Formula; Functional; Remark; Result
a-Pr₀.₆Al₀.₄O₁.₅/Si; dielectric-dependent PBE0; "a learned potential made the glass; this method failed its lab check; 4f levels left out"; calculated insulator gap 5.751 eV
YSb(100) on top of PrOI(001); r2SCAN+rVV10; -; "shortest distance across 3.85 Å; interface dipole 0.36 eV"
RuB₂(001) on top of LiNbO₃(11-20); r2SCAN+rVV10; this method failed a lab check: work of separation; work of separation 1.75 J/m²
PtP₂(100) on top of SiGe(110); r2SCAN+rVV10; -; "work of separation 2.44 J/m²; shortest distance across 2.31 Å; interface dipole 0.50 eV"
BaZrO₃(110)/cubic CdS(110); r2SCAN+rVV10 with HSE06 band edges; -; "valence offset (film less substrate) -1.24 eV; conduction offset (film less substrate) 1.33 eV"
a-Al₀.₆In₀.₄O₁.₂₉N₀.₁₄/4H-SiC; dielectric-dependent PBE0; a learned potential made the glass; calculated insulator gap 3.905 eV
HfSi₂/3C-SiC(001); r2SCAN meta-GGA; -; interface energy 2.12 J/m²
a-Al₂O₃ with a W₃Tc overlayer; r2SCAN meta-GGA; "a learned potential made the glass; this method failed a lab check: effective work function on HfO₂"; effective work function 4.046 eV
Sb(0001) on Mo-ended MoB2(0001) (rhombohedral MoB2 structure); r2SCAN+rVV10; -; "work of separation 1.95 J/m²; contact angle 0 degrees; spacing 2.32 Å"
InAs(110) on top of Ta₃N₅(001); r2SCAN+rVV10; -; "work of separation 0.83 J/m²; shortest distance across 2.27 Å; interface dipole 0.61 eV"
MgBe₂N₂(10-11)/BaSiO₃(001); r2SCAN+rVV10 with HSE06 band edges; -; "valence offset (film less substrate) 3.07 eV; conduction offset (film less substrate) 2.04 eV"
Fm-3m NaCl(100) on Fd-3m Ge(100); r2SCAN+rVV10; -; "work of separation 0.37 J/m²; shortest distance across 2.91 Å; interface dipole -1.59 eV"
a-Al₂O₃ with a largely disordered AlNi overlayer, with 4.5 O/nm² at the interface; r2SCAN with HSE06 band edges; "a learned potential made the glass; doubtful"; hole barrier 4.065 eV
SrMoO₄(001)/Si(100); r2SCAN+rVV10 with HSE06 band edges; -; "valence offset (film less substrate) -3.63 eV; conduction offset (film less substrate) 0.44 eV"
HfS₂/ZrS₂ heterobilayer; r2SCAN+rVV10 with HSE06 band edges; this method failed a lab check: barrier for holes; hole barrier from the lower sheet into the upper -0.109 eV
TiSb₂(110) on top of MgMoN₂(10-14); r2SCAN+rVV10; this method failed a lab check: work of separation; work of separation 2.95 J/m²